Simulation summary

| Compound | Symmetry | System | Method | Remark | Result |
|---|---|---|---|---|---|
| ordered Zr0.5Ti0.5O2 | Pmma | niobium replacing titanium, substitution level 1/8 | PBEsol | - | substitutional energy 1.22 eV |
| ordered Sn0.25Si0.25Ge0.5 | R3m | (11-20) surface plane, 8.2 Å layer with hydrogen surface passivation | PBE | - | E_vac − E_VBM 4.53 eV |
| ordered Hf0.5Zr0.5O2 | Pc | neutral missing zirconium atom, cell size N_atoms = 24 | TPSS | - | total spin moment per cell 2.054 μB; maximum spin magnetic moment on a single atom 0.488 μB |
| ScIn2GaO6 | R3 | neutral missing indium atom (site 2 of 2), vs. pure elements, 40 atoms/cell | PW91 | doubtful: it includes the strain energy of another functional's geometry | formation energy 7.32 eV |